DFT results

| formula | symmetry | system | theory | remark | substitution energy [eV] |
|---|---|---|---|---|---|
| CdCu₂GeTe₄ | No. 121 | Ca dopant on a Cu site, substitution level 1/8 | HSE06 | doubtful: it includes the strain energy of another functional's geometry | -1.18 |
| MgP₂ | No. 64 | Te dopant on a P site (4-fold site), substitution level 1/24 | HSE06 | doubtful: it includes the strain energy of another functional's geometry | 1.72 |